r2SCAN+rVV10 run on amorphous HfO2 with 6.7 OH/nm², reaction O-H* + LaCp3 → O-La(C5H5)2* + CpH (LaCp3 = tris(cyclopentadienyl)lanthanum) at a full inhibitor layer of butanethiol (bound by BuSH + OH* → C4H9S* + H2O; 3.3 per nm²), supercell area of 1.19 nm² (remark: one patch of a glass that a learned potential made; the inhibitors move aside, over an unknown barrier) finished: reacting H-C distance at the transition state = 1.31 Å, reacting La-O distance at the transition state = 2.61 Å, reacting O-H distance at the transition state = 1.32 Å, d(La–C)_TS, shortest of 5 reacting pairs = 3.01 Å, transition-state La···C separation, maximum of 5 reacting pairs = 3.41 Å
r2SCAN+rVV10 run on bare NiSi(010) surface, indexed in Pnma with b as the shortest axis, reaction Ru(EtCp)2 → Ru(EtCp)* + EtCp* (Ru(EtCp)2 = bis(ethylcyclopentadienyl)ruthenium) at a full inhibitor layer of butanethiol (bound by BuSH → C4H9S* + H*; 4.4 per nm²), supercell area of 1.13 nm² (remark: not checked against measurements; a structure isn't fully relaxed; a surface atom is drawn up, over an unknown barrier; from a constrained structure, not a true saddle; other bonds change too; the inhibitors move aside, over an unknown barrier; the slab has a lower form) finished: TS energy relative to separated reactants = 5.74 eV, ΔE‡ (from the adsorbed state) = 6.56 eV, E_TS(inhibited) − E_TS(uninhibited), each at its best site = 7.62 eV
transition-state theory on rev-vdW-DF2//r2SCAN+rVV10 run on amorphous SiO2 with 4.1 OH/nm², reaction O-H* + Cu(dmap)2 → O-Cu(dmap)* + Hdmap (Cu(dmap)2 = bis(1-dimethylamino-2-propoxo)copper), surface cell area 1.45 nm², p = 10 Pa (remark: this method missed its lab check on sticking probabilities; no saddle was found; one patch of a glass that a learned potential made; the slab has a lower form) finished: log10 of the net rate per site in s⁻¹ at 150 °C, for this reaction in the absence of competing ones = 4.2, log10 of the net rate per site in s⁻¹ at 250 °C, for this reaction in the absence of competing ones = 4.1, log10 of the net rate per site in s⁻¹ at 350 °C, for this reaction in the absence of competing ones = 4.1, log10 of the net rate per site in s⁻¹ at 450 °C, for this reaction in the absence of competing ones = 4.1
transition-state theory on r2SCAN+rVV10 run on bare (0001) face of ruthenium, reaction Ru(tmm)(CO)3 → Ru(tmm)(CO)2* + CO* (Ru(tmm)(CO)3 = tricarbonyl(trimethylenemethane)ruthenium) at a full inhibitor layer of dichlorodimethylsilane (bound by SiMe2Cl2 → SiC2H5Cl2* + ½ H2; 2.5 per nm²), surface cell area 1.57 nm², p = 10 Pa (remark: not checked against measurements; from a constrained structure, not a true saddle; the inhibitors move aside, over an unknown barrier; the top may be a constrained point on the way into the layer; the top may be too high; with estimated vibrations) finished: log10 of the net rate per site in s⁻¹ at 150 °C, for this reaction in the absence of competing ones = 4.2
transition-state theory on optB88-vdW//r2SCAN+rVV10 run on TiN(100) (clean surface), reaction MoCl5 → MoCl4* + Cl* at a full inhibitor layer of hexanethiol (bound by HexSH → C6H13S* + ½ H2; 5.6 per nm²), less one molecule per cell,, surface cell area 1.78 nm², p = 10 Pa (remark: not checked against measurements; from a constrained structure, not a true saddle; the adsorbed precursor is ionized, so this holds only at about one per cell; the inhibitors move aside, over an unknown barrier; the top may be a constrained point on the way into the layer; with estimated vibrations) finished: log10 of the surface reaction rate constant relative to the adsorbed state, k in s⁻¹, T = 400 °C = 6.8
r2SCAN+rVV10 run on bare (110) face of tungsten, reaction Hf(NMe2)4 → Hf(NMe2)3* + NMe2* (Hf(NMe2)4 = tetrakis(dimethylamido)hafnium) at a full inhibitor layer of acetone (bound by acetone → C3H5O* + ½ H2; 4.7 per nm²), less one molecule per cell,, supercell area of 1.48 nm² (remark: not checked against measurements) finished: energy of the adsorbed products relative to the separated reactants = -0.47 eV
transition-state theory on optB88-vdW//r2SCAN+rVV10 run on (0001) face of beta-Si3N4 carrying 6.0 silicon-hydrogen bonds and 6.0 NH groups per square nanometre, MoF6 adsorbed, supercell area of 1.50 nm² (remark: not checked against measurements; includes a rearrangement of the surface; the adsorbed molecule has a nearly broken bond) finished: Arrhenius activation energy of molecular desorption at 250 °C = 1.21 eV, log10 of the molecular desorption rate constant in s⁻¹ at 150 °C = 1.1, log10 of the molecular desorption rate constant in s⁻¹ at 250 °C = 3.9, log10 of the molecular desorption rate constant in s⁻¹ at 350 °C = 5.7, log10 of the molecular desorption rate constant in s⁻¹ at 450 °C = 7.1
transition-state theory on r2SCAN+rVV10 run on bare Pt(111), H2O adsorbed on a full inhibitor layer of acetic acid (bound by AcOH → C2H3O2* + ½ H2; 7.2 per nm²), 1.67 nm² cell, gas at 10 Pa (remark: this method missed its lab check on layers' densities and losses; includes a rearrangement of the surface) finished: log₁₀ of the equilibrium fractional surface coverage of the undissociated molecule at 250 °C, reactions excluded = -5.8